Calculated properties

When a two-dimensional structure of Pt3Te2SSe3 is calculated with HSE06 hybrid DFT (remark: doubtful: it includes the strain energy of another functional's geometry), the mixing energy relative to isostructural PtSSe and PtTeSe sheets is -5.003 meV/atom. When a two-dimensional structure of Pt4TeS3Se4 is calculated with RPBE (remark: doubtful: it includes the strain energy of another functional's geometry), the mixing energy relative to isostructural PtSSe and PtTeSe sheets is -7.987 meV/atom.